Simulation summary

TaCoP (space group No. 62) was studied in SOGGA11, where its formation energy from the elements equals -0.81 eV/atom.

Within HSE06, Zr₃Ti₂N₅ (space group No. 71) (remark: doubtful: it includes the strain energy of another functional's geometry) is found to have a formation energy from the elements of -1.79 eV/atom.